optB88-vdW predicts that the (100) surface plane of neodymium rhodium silicide NdRh2Si2 (space group I4/mmm) (4.1 Å film) (remark: doubtful: it includes the strain energy of another functional's geometry) has a surface energy of 1.98 J/m2.